Simulation summary

Formula & Space group & Case & Method & Remark & Result \\
\hline
Si-I & - & substitutional Hf (HfSi), with the pure elements as reservoirs & HSE06 & a hybrid suits this metal reservoir poorly; not checked against measurements & E_form (E_F at midgap) 2.46 eV; favored charge state for the Fermi level at the gap center 0.00 e; defect formation energy of the +2 charge state for E_F at the valence band edge 2.31 eV; defect formation energy of the 0 charge state for E_F at the valence band edge 2.46 eV \\
cubic SrTiO3 & Pm-3m & interstitial W, with the pure elements as reservoirs & rev-vdW-DF2 with HSE06 band edges & a lower state may be missing; an unsure finite-size correction; not checked against measurements & E_form (E_F at midgap) 1.09 eV; favored charge state for the Fermi level at the gap center 6 e \\
Cu2O & Pn-3m, No. 224 & P atom occupying an O lattice site (PO), with the pure elements as reservoirs & rev-vdW-DF2 with HSE06 band edges & not converged with the cell's size; not checked against measurements & E_form (E_F at midgap) 2.68 eV; favored charge state for the Fermi level at the gap center 0.00 e \\
cubic ZnTe & - & In atom occupying a Zn lattice site (InZn), with the pure elements as reservoirs & HSE06 & not checked against measurements & E_form (E_F at midgap) 0.90 eV; favored charge state for the Fermi level at the gap center 1 e; defect formation energy of the +1 charge state for E_F at the valence band edge -0.26 eV; defect formation energy of the -1 charge state for E_F at the valence band edge 3.65 eV \\
ZnInGaO4 & R3m & Y on In's site, with the pure elements as reservoirs & rev-vdW-DF2 with HSE06 band edges & not checked against measurements & E_form (E_F at midgap) -4.67 eV; favored charge state for the Fermi level at the gap center 0.00 e \\
zinc-blende BN & - & interstitial Li (Li_{i}), with the pure elements as reservoirs & rev-vdW-DF2 with HSE06 band edges & a lower state may be missing; not checked against measurements & E_form (E_F at midgap) 4.59 eV; favored charge state for the Fermi level at the gap center 1 e \\
t-HfO2 & - & C atom occupying an O lattice site (CO), with the pure elements as reservoirs & r2SCAN with HSE06 band edges & an unsure finite-size correction; not checked against measurements & E_form (E_F at midgap) 7.34 eV; favored charge state for the Fermi level at the gap center 6 e \\
As2Se3 & C2/m, No. 12 & Ga atom occupying an As lattice site (GaAs), on the 4i site with 6 Se neighbours at a mean 2.68 Å, with the pure elements as reservoirs & r2SCAN+rVV10 with HSE06 band edges & not checked against measurements & E_form (E_F at midgap) -1.11 eV; favored charge state for the Fermi level at the gap center 0.00 e \\
cubic BAs & F-43m, No. 216 & interstitial Cr (Cr_{i}), with the pure elements as reservoirs & HSE06 & a lower state may be missing; a hybrid suits this metal reservoir poorly; not checked against measurements & E_form (E_F at midgap) 4.20 eV; favored charge state for the Fermi level at the gap center 1 e; defect formation energy of the +2 charge state for E_F at the valence band edge 3.27 eV; defect formation energy of the +1 charge state for E_F at the valence band edge 3.28 eV; defect formation energy of the 0 charge state for E_F at the valence band edge 4.34 eV \\
hexagonal La2O3 & P-3m1, No. 164 & interstitial Si (Si_{i}), with the pure elements as reservoirs & rev-vdW-DF2 with HSE06 band edges & a lower state may be missing; an unsure finite-size correction; not checked against measurements & E_form (E_F at midgap) 1.03 eV; favored charge state for the Fermi level at the gap center 4 e \\
B4 ZnO & - & Be atom occupying a Zn lattice site (BeZn), with the pure elements as reservoirs & r2SCAN with HSE06 band edges & not checked against measurements & E_form (E_F at midgap) -2.10 eV; favored charge state for the Fermi level at the gap center 0.00 e \\
anatase TiO2 & - & interstitial F (F_{i}), with the pure elements as reservoirs & HSE06 & a lower state may be missing; the guest may have taken a host atom's site; not checked against measurements & E_form (E_F at midgap) -0.62 eV; favored charge state for the Fermi level at the gap center 1 e; defect formation energy of the +3 charge state for E_F at the valence band edge -3.97 eV; defect formation energy of the +2 charge state for E_F at the valence band edge -3.48 eV; defect formation energy of the +1 charge state for E_F at the valence band edge -2.46 eV \\